Relaxed structures from a DFT study of Ni on Si's site at the C core of the basal 90° Shockley partial in SiC (P63mc)

They can include metastable forms and reference structures, such as a clean host or a free molecule. Learned potentials proposed many of the starting structures, and made any amorphous part.

The defect in the dipole's cell (C448NiSi447, charge +1, net moment 1 μB), relaxed in r2SCAN:
896
Lattice="19.5304 -20.1947 -1.4829 17.7455 20.1947 1.5496 0 0 12.3107" pbc="T T T"
C 7.01 -2.983 -0.082
Si 5.318 -2.267 -0.082
C 19.105 -17.97 -0.033
Si 20.902 -17.345 -0.032
C 20.985 -15.452 -0.009
C 15.69 -15.425 -0.014
Si 17.463 -14.802 -0.007
Si 22.776 -14.826 -0.003
C 17.5 -12.908 0.014
C 22.815 -12.921 0.023
Si 15.737 -12.277 0.015
Si 21.041 -12.286 0.021
Si 26.389 -12.311 0.045
C 10.429 -10.416 0.024
C 15.736 -10.397 0.033
C 21.052 -10.391 0.04
Si 13.963 -9.781 0.033
Si 19.272 -9.76 0.041
Si 24.619 -9.746 0.049
C 8.647 -7.952 0.007
Si 10.42 -7.362 0.039
C 31.813 -5.316 0.028
Si 6.933 -4.866 -0.031
Si 28.179 -4.575 0.036
C 33.737 -2.811 -0.006
C 28.169 -2.601 0.002
Si 31.967 -2.15 -0.022
C 26.399 -10.395 0.051
C 13.941 -7.901 0.051
C 19.25 -7.863 0.06
C 24.615 -7.83 0.065
C 29.973 -7.823 0.052
Si 15.697 -7.26 0.059
Si 21.022 -7.23 0.066
Si 26.399 -7.176 0.066
C 10.41 -5.508 0.063
C 15.643 -5.375 0.083
C 20.967 -5.339 0.087
C 26.383 -5.255 0.081
Si 12.136 -4.822 0.082
Si 17.392 -4.728 0.089
Si 22.736 -4.692 0.094
C 12.071 -2.928 0.125
C 17.273 -2.835 0.112
C 22.618 -2.799 0.124
Si 10.304 -2.414 0.142
Si 15.479 -2.22 0.12
Si 20.791 -2.187 0.118
Si 26.224 -2.075 0.132
C 15.241 -0.334 0.144
C 20.572 -0.303 0.137
Si 18.767 0.323 0.125
Si 13.415 0.282 0.187
Si 24.046 0.37 0.194
C 25.841 -0.22 0.301
C 9.787 -0.562 0.422
C 8.301 -0.563 1.104
C 29.62 -0.195 1.303
C 2.923 -0.322 1.424
Si 4.749 0.29 1.38
Si 31.412 0.387 1.426
C 4.941 2.181 1.434
Si 6.777 2.772 1.437
Si 18.246 -17.333 1.509
C 23.658 -15.47 1.533
C 18.329 -15.442 1.528
Si 14.833 -14.777 1.529
Si 20.11 -14.812 1.533
C 14.857 -12.894 1.55
Si 7.766 -7.356 1.54
C 7.779 -5.496 1.525
C 4.431 -2.891 1.462
C 30.999 -2.758 1.53
Si 7.868 -2.419 1.457
Si 2.708 -2.218 1.458
Si 34.669 -2.185 1.527
Si 29.208 -2.051 1.501
C 34.881 -0.291 1.49
Si 36.685 0.333 1.503
C 31.587 2.275 1.499
Si 33.361 2.882 1.513
Si 28.166 3.02 1.526
C 6.822 4.684 1.494
C 28.179 4.869 1.541
Si 29.948 5.45 1.539
Si 10.43 10.442 1.543
C 15.8 12.31 1.531
C 21.099 12.282 1.536
Si 17.584 12.931 1.529
Si 22.87 12.882 1.538
Si 12.242 12.976 1.529
C 17.644 14.824 1.508
C 22.908 14.761 1.516
Si 19.434 15.449 1.504
Si 14.099 15.486 1.504
C 19.556 17.347 1.475
Si 17.811 17.995 1.473
C 20.152 -12.913 1.556
C 25.488 -12.942 1.577
Si 13.092 -12.273 1.551
Si 18.383 -12.283 1.556
Si 23.711 -12.292 1.568
C 13.088 -10.406 1.568
C 18.388 -10.394 1.575
C 23.725 -10.388 1.584
Si 11.313 -9.809 1.566
Si 16.614 -9.766 1.576
Si 21.942 -9.754 1.583
Si 27.291 -9.744 1.594
C 11.301 -7.945 1.577
C 16.588 -7.875 1.595
C 21.927 -7.85 1.601
C 27.296 -7.817 1.601
Si 13.054 -7.3 1.591
Si 18.352 -7.243 1.601
Si 23.706 -7.209 1.607
Si 29.079 -7.169 1.59
C 13.016 -5.423 1.616
C 18.293 -5.355 1.623
C 23.664 -5.31 1.627
C 29.092 -5.235 1.577
Si 9.541 -4.922 1.603
Si 14.751 -4.753 1.626
Si 20.053 -4.714 1.63
Si 30.924 -4.659 1.564
Si 25.444 -4.645 1.631
C 10.505 2.095 1.639
C 15.935 2.202 1.644
C 21.248 2.229 1.644
C 26.43 2.389 1.638
Si 12.305 2.777 1.641
Si 17.701 2.838 1.636
Si 22.986 2.876 1.644
C 12.238 4.676 1.6
C 17.614 4.726 1.609
C 22.921 4.761 1.61
Si 8.629 5.295 1.558
Si 14.023 5.335 1.601
Si 19.379 5.365 1.606
Si 24.663 5.43 1.596
C 8.637 7.223 1.553
C 13.992 7.241 1.577
C 19.339 7.257 1.583
C 24.643 7.301 1.578
C 29.954 7.32 1.559
Si 12.206 7.869 1.568
Si 17.559 7.879 1.578
Si 22.869 7.892 1.58
Si 28.18 7.92 1.563
C 12.207 9.781 1.55
C 17.55 9.77 1.557
C 22.856 9.765 1.564
Si 15.776 10.408 1.551
Si 21.088 10.394 1.557
Si 26.397 10.377 1.567
C 9.552 -3.079 1.664
C 14.643 -2.859 1.655
C 19.931 -2.82 1.653
C 25.35 -2.745 1.668
Si 12.86 -2.264 1.674
Si 18.123 -2.201 1.652
Si 23.485 -2.157 1.668
C 12.536 -0.381 1.741
C 17.912 -0.316 1.665
C 23.217 -0.279 1.719
Si 16.099 0.31 1.674
Si 21.417 0.339 1.679
Si 10.667 0.206 1.873
Si 26.622 0.544 1.882
Si 7.441 0.235 2.743
Si 28.833 0.548 2.807
C 5.604 -0.363 2.891
C 19.105 -17.97 3.046
Si 20.901 -17.345 3.047
C 6.999 -2.99 3.001
Si 5.321 -2.26 2.984
C 32.238 -0.263 2.979
Si 2.067 0.321 2.968
Si 34.037 0.349 3.024
C 7.677 2.114 2.968
C 2.242 2.212 2.986
C 34.207 2.239 3.049
C 29.009 2.395 3.043
Si 4.054 2.829 2.979
Si 30.768 2.943 3.045
Si 5.928 5.339 3.035
C 14.976 14.841 3.047
C 20.286 14.803 3.049
Si 22.065 15.411 3.049
Si 16.778 15.465 3.043
C 16.896 17.363 3.018
C 20.985 -15.451 3.069
C 15.69 -15.425 3.064
Si 17.463 -14.802 3.07
Si 22.775 -14.825 3.076
C 17.5 -12.908 3.092
C 22.815 -12.921 3.101
Si 15.737 -12.277 3.092
Si 21.041 -12.286 3.099
Si 26.389 -12.31 3.123
C 10.429 -10.416 3.102
C 15.736 -10.397 3.11
C 21.052 -10.391 3.118
C 26.399 -10.394 3.129
Si 13.963 -9.78 3.11
Si 19.272 -9.76 3.118
Si 24.619 -9.746 3.127
C 8.648 -7.952 3.085
C 13.94 -7.9 3.127
C 19.25 -7.863 3.137
C 24.615 -7.83 3.142
C 29.973 -7.823 3.129
Si 10.42 -7.36 3.115
Si 15.696 -7.26 3.136
Si 21.022 -7.23 3.143
Si 26.399 -7.176 3.144
C 10.411 -5.506 3.139
C 31.813 -5.316 3.106
Si 6.927 -4.865 3.05
Si 28.179 -4.575 3.114
C 33.737 -2.811 3.072
C 28.169 -2.601 3.079
Si 31.967 -2.15 3.056
Si 9.54 2.702 3.134
C 9.527 4.63 3.115
C 14.935 4.71 3.145
C 20.275 4.737 3.15
C 25.545 4.832 3.136
C 30.813 4.816 3.073
Si 11.322 5.302 3.13
Si 16.71 5.354 3.143
Si 22.03 5.381 3.145
Si 27.3 5.465 3.091
C 11.311 7.223 3.108
C 16.671 7.252 3.12
C 21.995 7.267 3.122
C 27.295 7.326 3.1
Si 9.532 7.87 3.093
Si 14.886 7.875 3.113
Si 20.219 7.882 3.119
Si 25.52 7.911 3.113
C 9.537 9.791 3.083
C 14.882 9.773 3.093
C 20.207 9.766 3.099
C 25.511 9.772 3.107
Si 13.105 10.419 3.087
Si 18.437 10.402 3.093
Si 23.737 10.382 3.1
C 13.127 12.33 3.07
C 18.456 12.298 3.072
C 23.739 12.257 3.082
Si 14.92 12.945 3.066
Si 20.232 12.914 3.071
C 15.642 -5.375 3.16
C 20.967 -5.339 3.164
C 26.383 -5.255 3.158
Si 12.139 -4.822 3.16
Si 17.391 -4.728 3.166
Si 22.736 -4.692 3.172
C 12.08 -2.934 3.205
C 17.272 -2.835 3.188
C 22.618 -2.799 3.202
Si 10.321 -2.405 3.233
Si 15.477 -2.22 3.196
Si 20.791 -2.187 3.195
Si 26.224 -2.075 3.21
C 15.238 -0.334 3.217
C 20.572 -0.304 3.213
Si 18.766 0.323 3.202
C 13.241 2.17 3.189
C 18.603 2.215 3.179
C 23.866 2.26 3.19
Si 15.019 2.819 3.178
Si 20.356 2.851 3.178
Si 25.569 2.97 3.175
Si 13.409 0.279 3.26
Si 24.045 0.37 3.272
C 25.841 -0.22 3.378
C 9.88 -0.568 3.517
C 8.303 -0.56 4.14
C 29.62 -0.195 4.381
C 4.434 -2.878 4.535
Si 7.885 -2.393 4.516
Si 2.709 -2.215 4.535
C 2.928 -0.319 4.498
Si 4.747 0.296 4.455
Si 31.412 0.387 4.504
C 4.936 2.186 4.512
Si 6.77 2.78 4.515
C 18.005 19.891 4.526
Si 18.246 -17.333 4.587
C 23.658 -15.47 4.611
C 18.33 -15.442 4.607
Si 14.833 -14.777 4.606
Si 20.111 -14.812 4.612
C 14.857 -12.894 4.628
C 20.152 -12.913 4.634
Si 13.092 -12.273 4.629
Si 18.383 -12.283 4.634
Si 23.711 -12.292 4.646
C 13.088 -10.406 4.645
Si 11.313 -9.809 4.643
Si 7.766 -7.355 4.618
C 7.779 -5.496 4.601
Si 30.924 -4.659 4.642
C 30.999 -2.758 4.608
Si 34.669 -2.185 4.606
Si 29.208 -2.051 4.578
C 34.881 -0.291 4.569
Si 36.683 0.333 4.583
C 31.587 2.275 4.577
Si 33.361 2.882 4.591
Si 28.166 3.02 4.603
C 6.819 4.683 4.571
C 28.179 4.869 4.619
Si 8.626 5.294 4.636
Si 29.948 5.45 4.617
C 8.637 7.222 4.631
C 29.954 7.32 4.637
Si 12.205 7.868 4.646
Si 28.18 7.92 4.64
C 12.207 9.78 4.628
C 17.55 9.77 4.635
C 22.856 9.765 4.642
Si 10.43 10.441 4.621
Si 15.776 10.408 4.629
Si 21.088 10.394 4.635
Si 26.397 10.377 4.644
C 15.799 12.31 4.609
C 21.098 12.28 4.614
Si 17.583 12.93 4.607
Si 22.869 12.88 4.617
Si 12.242 12.976 4.606
C 17.643 14.824 4.586
C 22.905 14.756 4.595
Si 19.432 15.449 4.583
Si 14.099 15.486 4.582
C 19.553 17.347 4.554
Si 17.808 17.995 4.552
C 25.488 -12.942 4.654
C 18.389 -10.394 4.653
C 23.725 -10.388 4.662
Si 16.614 -9.766 4.653
Si 21.942 -9.754 4.661
Si 27.291 -9.744 4.672
C 11.302 -7.945 4.654
C 16.588 -7.875 4.672
C 21.927 -7.85 4.679
C 27.296 -7.817 4.679
Si 13.054 -7.301 4.668
Si 18.352 -7.243 4.679
Si 23.706 -7.209 4.684
Si 29.079 -7.169 4.667
C 13.018 -5.425 4.694
C 18.293 -5.355 4.7
C 23.664 -5.31 4.705
C 29.092 -5.235 4.655
Si 9.541 -4.919 4.678
Si 14.753 -4.754 4.703
Si 20.053 -4.714 4.707
Si 25.444 -4.645 4.708
C 9.554 -3.084 4.739
C 14.649 -2.86 4.733
C 19.931 -2.821 4.73
C 25.35 -2.745 4.746
Si 18.124 -2.202 4.728
Si 23.485 -2.157 4.745
C 17.913 -0.316 4.74
Si 16.101 0.309 4.749
C 10.508 2.089 4.717
C 15.936 2.202 4.72
C 21.248 2.229 4.722
C 26.43 2.389 4.716
Si 12.305 2.775 4.717
Si 17.701 2.837 4.713
Si 22.986 2.876 4.722
C 12.237 4.674 4.677
C 17.614 4.726 4.687
C 22.92 4.76 4.688
Si 14.022 5.334 4.678
Si 19.379 5.365 4.684
Si 24.663 5.43 4.674
C 13.992 7.241 4.655
C 19.339 7.257 4.661
C 24.643 7.3 4.656
Si 17.559 7.88 4.656
Si 22.869 7.892 4.657
Si 12.869 -2.263 4.752
C 12.569 -0.378 4.83
C 23.217 -0.279 4.797
Si 21.416 0.338 4.757
Si 10.707 0.194 4.952
Si 26.621 0.544 4.959
Si 7.481 0.219 5.8
Si 28.833 0.548 5.885
C 5.62 -0.358 5.96
Si 2.073 0.322 6.045
C 7.684 2.111 6.038
C 19.106 -17.97 6.124
Si 20.903 -17.345 6.126
C 20.986 -15.452 6.148
C 15.69 -15.425 6.142
Si 17.463 -14.802 6.148
Si 6.932 -4.855 6.124
C 7.011 -2.979 6.071
Si 5.331 -2.254 6.057
Si 31.967 -2.15 6.134
C 32.238 -0.263 6.057
Si 34.037 0.349 6.103
C 2.242 2.213 6.065
C 34.207 2.239 6.128
C 29.009 2.395 6.12
Si 4.053 2.83 6.058
Si 30.768 2.943 6.123
Si 5.928 5.34 6.111
C 13.127 12.33 6.148
C 18.457 12.299 6.149
Si 14.92 12.945 6.144
Si 20.232 12.916 6.148
C 14.976 14.842 6.125
C 20.288 14.806 6.126
Si 22.066 15.418 6.124
Si 16.778 15.465 6.121
C 16.896 17.363 6.097
Si 22.777 -14.826 6.155
C 17.5 -12.908 6.169
C 22.816 -12.922 6.179
Si 15.737 -12.277 6.17
Si 21.042 -12.286 6.177
Si 26.389 -12.311 6.201
C 10.428 -10.416 6.179
C 15.736 -10.397 6.188
C 21.052 -10.391 6.196
C 26.399 -10.395 6.207
Si 13.964 -9.781 6.188
Si 19.272 -9.76 6.196
Si 24.619 -9.746 6.205
C 8.648 -7.951 6.163
C 13.941 -7.902 6.205
C 19.249 -7.863 6.215
C 24.615 -7.83 6.22
C 29.973 -7.823 6.207
Si 10.42 -7.36 6.192
Si 15.697 -7.261 6.214
Si 21.022 -7.23 6.221
Si 26.399 -7.176 6.222
C 10.412 -5.508 6.215
C 15.644 -5.376 6.237
C 20.966 -5.339 6.242
C 26.383 -5.255 6.236
C 31.813 -5.316 6.183
Si 12.14 -4.823 6.236
Si 17.393 -4.728 6.243
Si 22.736 -4.692 6.25
Si 28.179 -4.575 6.192
C 33.737 -2.811 6.15
C 28.169 -2.601 6.157
Si 9.544 2.699 6.208
C 9.528 4.629 6.192
C 14.936 4.711 6.223
C 20.275 4.737 6.227
C 25.545 4.831 6.214
C 30.813 4.816 6.15
Si 11.322 5.301 6.207
Si 16.711 5.354 6.22
Si 22.03 5.381 6.223
Si 27.3 5.465 6.169
C 11.311 7.222 6.186
C 16.671 7.252 6.198
C 21.995 7.267 6.2
C 27.295 7.326 6.178
Si 9.532 7.87 6.171
Si 14.886 7.875 6.191
Si 20.219 7.882 6.197
Si 25.52 7.911 6.191
C 9.537 9.791 6.16
C 14.882 9.773 6.171
C 20.207 9.766 6.177
C 25.511 9.773 6.185
Si 13.105 10.419 6.164
Si 18.438 10.403 6.171
Si 23.737 10.383 6.178
C 23.739 12.257 6.16
C 12.084 -2.936 6.281
C 17.276 -2.835 6.266
C 22.618 -2.799 6.279
Si 10.324 -2.413 6.304
Si 15.484 -2.22 6.273
Si 20.791 -2.187 6.272
Si 26.224 -2.076 6.287
C 15.253 -0.334 6.298
C 20.572 -0.304 6.291
Si 13.434 0.281 6.337
Si 18.766 0.323 6.279
Si 24.045 0.37 6.349
C 13.245 2.172 6.267
C 18.603 2.215 6.257
C 23.866 2.26 6.267
Si 15.021 2.821 6.255
Si 20.356 2.851 6.255
Si 25.569 2.97 6.252
C 25.841 -0.22 6.456
C 9.881 -0.577 6.598
C 8.323 -0.561 7.212
C 29.62 -0.195 7.459
Si 4.761 0.298 7.529
C 4.444 -2.873 7.612
Si 7.892 -2.387 7.589
Si 2.715 -2.214 7.613
C 2.939 -0.318 7.575
C 34.883 -0.291 7.647
Si 31.412 0.387 7.582
C 4.941 2.186 7.589
Si 6.773 2.782 7.583
C 6.821 4.682 7.647
C 19.557 17.349 7.632
Si 17.811 17.995 7.631
C 18.009 19.891 7.605
Si 18.246 -17.333 7.665
C 23.66 -15.474 7.69
C 18.329 -15.441 7.684
Si 14.833 -14.777 7.684
Si 20.111 -14.812 7.69
C 14.857 -12.894 7.705
C 20.152 -12.913 7.712
C 25.49 -12.946 7.733
Si 13.092 -12.273 7.706
Si 18.383 -12.283 7.712
Si 23.712 -12.294 7.724
C 13.088 -10.406 7.723
C 18.388 -10.394 7.731
C 23.726 -10.389 7.739
Si 11.313 -9.809 7.721
Si 16.614 -9.766 7.731
Si 21.942 -9.754 7.739
Si 27.291 -9.745 7.749
C 11.302 -7.946 7.731
Si 7.765 -7.352 7.695
Si 13.055 -7.303 7.745
Si 29.079 -7.169 7.745
C 7.779 -5.491 7.679
C 29.092 -5.235 7.732
Si 30.924 -4.659 7.719
C 30.999 -2.758 7.686
Si 34.67 -2.185 7.683
Si 29.208 -2.051 7.656
Si 36.687 0.333 7.661
C 31.587 2.275 7.654
Si 33.361 2.882 7.668
Si 28.166 3.02 7.681
C 28.179 4.869 7.696
Si 8.628 5.293 7.713
Si 29.948 5.45 7.694
C 8.637 7.222 7.709
C 13.992 7.241 7.732
C 19.339 7.257 7.739
C 24.643 7.3 7.733
C 29.954 7.32 7.714
Si 12.206 7.868 7.723
Si 17.559 7.88 7.733
Si 22.868 7.893 7.735
Si 28.18 7.92 7.718
C 12.207 9.78 7.705
C 17.55 9.771 7.713
C 22.856 9.766 7.719
Si 10.43 10.441 7.698
Si 15.777 10.408 7.706
Si 21.088 10.395 7.713
Si 26.397 10.378 7.722
C 15.8 12.31 7.686
C 21.1 12.283 7.691
Si 17.584 12.931 7.684
Si 22.87 12.884 7.693
Si 12.242 12.976 7.684
C 17.645 14.825 7.664
C 22.908 14.763 7.671
Si 14.099 15.486 7.66
Si 19.434 15.451 7.66
C 16.587 -7.875 7.75
C 21.927 -7.851 7.757
C 27.296 -7.817 7.757
Si 18.352 -7.243 7.757
Si 23.706 -7.209 7.762
C 13.021 -5.428 7.77
C 18.293 -5.355 7.779
C 23.664 -5.31 7.782
Si 9.542 -4.923 7.754
Si 14.755 -4.755 7.78
Si 20.053 -4.714 7.785
Si 25.444 -4.645 7.786
C 9.558 -3.089 7.816
C 14.655 -2.861 7.81
C 19.932 -2.821 7.809
C 25.35 -2.745 7.823
Si 12.877 -2.265 7.824
Si 18.125 -2.202 7.807
Si 23.485 -2.157 7.823
C 17.916 -0.317 7.821
Si 16.105 0.31 7.83
Si 21.416 0.338 7.835
C 10.514 2.085 7.794
C 15.937 2.202 7.799
C 21.247 2.229 7.799
C 26.43 2.389 7.793
Si 12.31 2.777 7.793
Si 17.702 2.838 7.791
Si 22.986 2.876 7.8
C 12.238 4.675 7.755
C 17.614 4.726 7.764
C 22.92 4.76 7.765
Si 14.024 5.335 7.755
Si 19.38 5.365 7.762
Si 24.663 5.43 7.751
C 12.585 -0.379 7.9
C 23.217 -0.279 7.875
Si 10.74 0.192 8.015
Si 26.621 0.544 8.037
Si 7.478 0.252 8.856
C 5.64 -0.355 9.042
Si 28.833 0.548 8.963
Si 5.335 -2.249 9.14
C 32.238 -0.263 9.134
Si 2.084 0.321 9.124
C 7.689 2.122 9.114
C 2.247 2.212 9.143
Si 4.06 2.825 9.14
C 19.106 -17.97 9.201
Si 20.903 -17.346 9.203
C 20.986 -15.452 9.225
C 15.69 -15.425 9.219
Si 17.463 -14.802 9.226
Si 22.777 -14.827 9.232
C 17.5 -12.908 9.247
Si 15.737 -12.277 9.248
C 8.648 -7.952 9.239
Si 6.94 -4.851 9.205
C 7.023 -2.957 9.156
C 33.737 -2.811 9.228
C 28.168 -2.601 9.235
Si 31.967 -2.15 9.211
Si 34.037 0.349 9.18
C 34.207 2.239 9.205
C 29.008 2.395 9.198
Si 30.767 2.943 9.201
C 30.812 4.817 9.228
Si 5.931 5.332 9.191
Si 27.3 5.466 9.246
Si 9.532 7.87 9.248
C 9.537 9.791 9.238
C 14.882 9.773 9.248
Si 13.106 10.419 9.241
Si 18.438 10.403 9.248
C 13.127 12.33 9.225
C 18.458 12.3 9.227
C 23.739 12.259 9.237
Si 14.92 12.946 9.222
Si 20.234 12.917 9.226
C 14.976 14.842 9.202
C 20.291 14.808 9.204
Si 22.071 15.422 9.201
Si 16.778 15.465 9.199
C 16.897 17.364 9.175
C 22.816 -12.922 9.257
Si 21.042 -12.286 9.255
Si 26.39 -12.311 9.278
C 10.429 -10.416 9.257
C 15.736 -10.397 9.266
C 21.052 -10.391 9.273
C 26.399 -10.395 9.285
Si 13.963 -9.781 9.266
Si 19.272 -9.76 9.274
Si 24.619 -9.746 9.282
C 13.941 -7.901 9.284
C 19.25 -7.864 9.293
C 24.615 -7.83 9.298
C 29.973 -7.823 9.285
Si 10.421 -7.362 9.27
Si 15.697 -7.261 9.292
Si 21.022 -7.231 9.299
Si 26.399 -7.176 9.299
C 10.414 -5.509 9.292
C 15.643 -5.376 9.316
C 20.967 -5.339 9.32
C 26.383 -5.255 9.314
C 31.813 -5.316 9.261
Si 12.146 -4.831 9.312
Si 17.392 -4.728 9.322
Si 22.736 -4.692 9.328
Si 28.179 -4.575 9.269
C 17.275 -2.835 9.345
C 13.246 2.172 9.345
C 18.603 2.215 9.335
C 23.866 2.26 9.345
Si 9.549 2.704 9.283
Si 15.023 2.821 9.333
Si 20.357 2.851 9.333
Si 25.569 2.97 9.33
C 9.531 4.63 9.269
C 14.936 4.711 9.3
C 20.275 4.737 9.305
C 25.545 4.832 9.291
Si 11.324 5.302 9.284
Si 16.711 5.355 9.298
Si 22.03 5.381 9.3
C 11.312 7.223 9.264
C 16.671 7.252 9.275
C 21.995 7.267 9.278
C 27.295 7.326 9.255
Si 14.886 7.875 9.268
Si 20.22 7.883 9.274
Si 25.519 7.911 9.268
C 20.207 9.767 9.255
C 25.511 9.773 9.262
Si 23.737 10.384 9.255
C 12.099 -2.945 9.355
C 22.618 -2.799 9.357
Si 10.346 -2.448 9.376
Si 15.482 -2.221 9.353
Si 20.791 -2.187 9.351
Si 26.224 -2.076 9.365
C 15.249 -0.335 9.379
C 20.573 -0.304 9.37
Si 13.428 0.282 9.416
Si 18.767 0.323 9.359
Si 24.045 0.37 9.427
C 25.841 -0.22 9.534
C 9.912 -0.602 9.633
C 8.467 -0.596 10.127
C 29.62 -0.195 10.536
Si 4.795 0.292 10.627
Si 18.246 -17.333 10.741
C 4.441 -2.881 10.687
Si 7.904 -2.396 10.695
Si 2.716 -2.216 10.692
Si 29.208 -2.051 10.734
C 2.95 -0.322 10.657
C 34.882 -0.291 10.723
Si 36.686 0.333 10.737
Si 31.412 0.387 10.659
C 4.949 2.179 10.673
C 31.587 2.275 10.732
Si 6.785 2.751 10.679
Si 33.361 2.882 10.746
C 6.826 4.674 10.729
C 17.646 14.825 10.741
C 22.914 14.768 10.748
Si 14.099 15.486 10.737
Si 19.435 15.451 10.738
C 19.559 17.349 10.709
Si 17.813 17.995 10.708
C 18.016 19.891 10.683
C 23.66 -15.473 10.766
C 18.329 -15.442 10.761
Si 14.833 -14.777 10.762
Si 20.111 -14.812 10.767
C 14.857 -12.894 10.783
C 20.152 -12.913 10.789
C 25.49 -12.945 10.809
Si 13.092 -12.273 10.784
Si 18.383 -12.283 10.789
Si 23.712 -12.294 10.801
C 13.088 -10.406 10.801
C 18.388 -10.394 10.808
C 23.725 -10.389 10.817
Si 11.313 -9.809 10.799
Si 16.614 -9.766 10.809
Si 21.942 -9.754 10.816
Si 27.291 -9.744 10.827
C 11.301 -7.945 10.81
C 16.587 -7.875 10.828
C 21.927 -7.85 10.835
C 27.296 -7.817 10.834
Si 7.766 -7.357 10.772
Si 13.054 -7.302 10.825
Si 18.352 -7.243 10.835
Si 23.706 -7.209 10.84
Si 29.079 -7.169 10.823
C 7.781 -5.497 10.756
C 29.092 -5.235 10.81
Si 9.544 -4.93 10.834
Si 30.924 -4.659 10.797
C 30.999 -2.758 10.763
Si 34.67 -2.185 10.76
Si 28.166 3.02 10.759
C 12.238 4.674 10.832
C 17.614 4.726 10.842
C 22.921 4.761 10.843
C 28.179 4.869 10.774
Si 8.63 5.293 10.792
Si 14.024 5.334 10.833
Si 19.38 5.365 10.839
Si 24.663 5.43 10.829
Si 29.948 5.45 10.772
C 8.638 7.222 10.786
C 13.992 7.241 10.81
C 19.339 7.258 10.816
C 24.643 7.301 10.811
C 29.954 7.32 10.792
Si 12.206 7.869 10.8
Si 17.559 7.88 10.811
Si 22.869 7.893 10.813
Si 28.18 7.92 10.796
C 12.207 9.781 10.783
C 17.55 9.771 10.79
C 22.856 9.766 10.796
Si 10.43 10.442 10.776
Si 15.777 10.408 10.784
Si 21.089 10.396 10.79
Si 26.397 10.377 10.799
C 15.8 12.31 10.764
C 21.101 12.285 10.769
Si 17.584 12.931 10.762
Si 22.873 12.886 10.77
Si 12.242 12.976 10.762
C 13.018 -5.426 10.852
C 18.293 -5.355 10.857
C 23.664 -5.31 10.86
Si 14.753 -4.755 10.86
Si 20.053 -4.714 10.863
Si 25.444 -4.645 10.864
C 9.563 -3.096 10.89
C 14.649 -2.86 10.89
C 19.931 -2.821 10.887
C 25.35 -2.745 10.901
Si 12.869 -2.267 10.907
Si 18.124 -2.202 10.886
Si 23.485 -2.157 10.901
C 17.914 -0.316 10.899
Si 16.102 0.31 10.909
Si 21.416 0.338 10.913
C 10.511 2.084 10.87
C 15.936 2.202 10.878
C 21.248 2.229 10.877
C 26.43 2.389 10.871
Si 12.311 2.774 10.871
Si 17.701 2.838 10.87
Si 22.986 2.876 10.877
C 12.56 -0.38 10.981
C 23.217 -0.279 10.952
Si 10.704 0.199 11.108
Si 26.621 0.544 11.115
Ni 7.548 0.183 11.893
Si 28.833 0.548 12.04
C 5.595 -0.4 12.161
C 32.238 -0.263 12.211
Si 2.077 0.32 12.2
C 2.245 2.211 12.219
C 7.722 2.163 12.21
Si 4.058 2.826 12.216
Si 34.037 0.349 12.257
C 34.207 2.239 12.282
C 29.009 2.395 12.276
Si 30.768 2.943 12.278
C 9.538 4.641 12.347
C 30.812 4.816 12.306
Si 5.931 5.334 12.267
Si 27.3 5.466 12.324
C 11.314 7.226 12.341
C 27.295 7.327 12.333
Si 9.533 7.87 12.326
Si 14.886 7.875 12.346
Si 25.52 7.911 12.346
C 9.537 9.791 12.315
C 14.882 9.773 12.326
C 20.207 9.767 12.332
C 25.511 9.773 12.339
Si 13.105 10.419 12.319
Si 18.438 10.403 12.326
Si 23.737 10.383 12.333
C 13.127 12.33 12.303
C 18.458 12.299 12.304
C 23.739 12.258 12.314
Si 14.92 12.945 12.299
Si 20.234 12.916 12.304
C 14.976 14.842 12.28
C 20.29 14.806 12.281
Si 22.069 15.418 12.278
Si 16.778 15.465 12.276
C 16.897 17.363 12.251
C 13.241 2.171 12.424
C 18.603 2.215 12.413
C 23.866 2.26 12.423
Si 9.554 2.714 12.366
Si 15.02 2.82 12.411
Si 20.357 2.851 12.411
Si 25.569 2.97 12.408
C 14.935 4.71 12.378
C 20.275 4.737 12.383
C 25.545 4.832 12.369
Si 11.327 5.307 12.363
Si 16.711 5.354 12.376
Si 22.03 5.381 12.378
C 16.671 7.252 12.353
C 21.995 7.267 12.355
Si 20.22 7.883 12.352
C 18.011 19.891 13.757
